First-principles data

Task: estimate the GGA-PBEsol result for BaSrFeBiO6 (space group F-43m, cubic) (at 4 gigapascals) (remark: not the ground state).
Answer: lattice constant a 8.103 Å, mass density 7.312 g/cc, mean NN distance 2.091 Å, minimum distance from Sr to its nearest neighbors 2.870 Å, maximum distance from Sr to its first-shell neighbors 2.870 Å and volumetric strain -2.751 %